compound & case & functional & result \\
\hline
gas-phase reaction RuO4 + SiH(OSiH3)3 → RuO2(OSi(OSiH3)3)(OH) & second reactant: a molecular model of a hydride; surface modeled: silica & ωB97X-D3(BJ) & internuclear distance R(H-Si) of the ruptured bond in the reaction product 3.77 Å; H-Si Mayer BO (cleaved bond, product) 0.00; interatomic distance R(H-O) of the newly created bond in the product 0.97 Å; Mayer bond order between the newly bonded H and O atoms in the product 0.93; interatomic distance R(Si-O) of the newly created bond in the product 1.65 Å; Mayer bond order between the newly bonded Si and O atoms in the product 1.07 \\
gas-phase reaction HN(CH3)2 + Si(OH)3(Si(OH)3) → SiH(OH)3 + Si(OH)3(N(CH3)2) & second reactant: a molecular model of an oxygen vacancy, which is an Si-Si bond; surface modeled: silica & ωB97X-D3(BJ) & interatomic distance R(H-Si) of the newly created bond in the first product 1.48 Å; Mayer bond order (MBO) of the newly formed H–Si bond in the first product 0.96; distance between the newly bonded Si and N atoms in the second product 1.70 Å; Mayer bond order between the newly bonded Si and N atoms in the second product 1.18; Hirshfeld charge on Si in the second product 0.54 e \\
activated complex of the gas-phase reaction in which SiH$_{4}$ silylates SiH(CH$_{3}$)$_{3}$ to yield CH$_{3}$Si(CH$_{3}$)$_{2}$SiH$_{3}$ and H$_{2}$ & singlet PES & ωB97X-D3(BJ) & H-Si distance (shorter breaking bond) 1.80 Å; H-Si Mayer bond order (shorter breaking bond) 0.45; H-Si distance (longer breaking bond) 1.93 Å; H-Si Mayer bond order (longer breaking bond) 0.34; d(Si–Si) of the forming bond 2.79 Å; Mayer bond order of the forming Si-Si bond 0.50 \\